Calculated properties

At the DFT-PBEsol level, the band of the scissor of CH2 bonded to C and Si (one mode per cell) at the reacting site before the step O-H* + O-Si(nPr)Cl2* → (O)2Si(nPr)Cl* + HCl (earlier: Si(nPr)Cl3 binds at O-H and loses Cl as HCl) on a-SiO2 with 4.1 surface OH sites per nm² (simulation cell of 1.5 nm²) (remark: not checked against measurements; one small patch, and a learned potential made the glass) shows an out-of-plane IR intensity per cell of 0.1 km/mol.